Computed values

LDA predicts that HgCa4O5 (I4/m) has an enthalpy of formation of -2.96 eV per atom.